Simulation summary

Formula; System; Method; Remark; Area-normalised count of contacts from film zinc to electrode nitrogen [per nm²]; Shortest distance from a film zinc atom to an electrode nitrogen atom [Å]; Average Zn–N contact length (Zn in the film, N in the electrode) [Å]; Area-normalised count of contacts from film zinc to electrode tungsten [per nm²]; Shortest distance from a film zinc atom to an electrode tungsten atom [Å]; Average Zn–W contact length (Zn in the film, W in the electrode) [Å]
slab of hexagonal wurtzite ZnO(0001) in contact on both sides with the N-terminated surface of short-circuited WN(0001) electrodes; 8 cation planes thick, NiAs-type WN strained to fit the film, abrupt single-domain model, at the interface that the polarization points toward; r2SCAN+rVV10; "not checked against measurements; an electrode reconstructed"; 11.1; 2.06; 2.07; 11.1; 3.26; 3.30